## In2GaAlP2As2 (Pm), Pm order with 46% unlike pairs
LDA results
remark: doubtful: it includes the strain energy of another functional's geometry
energy relative to the Pm order with 62% unlike pairs: 17.36 meV/atom